PBEsol ΔSCF on r2SCAN+rVV10 geometries gives a C atom (bonded to 3 H and In, and to Mo of the surface) of intact adsorbed InMe3 on pristine Mo(110) (adsorbate coverage of 0.89 per nm²) (remark: not checked against measurements; partly dissociated, with a bond stretched by over 18%; at best metastable, as a reacted form is lower) a C 1s core-level shift relative to C bonded to 3 H and In in gas-phase InMe3, with the work function of the adsorbate-free surface added of -1.49 eV.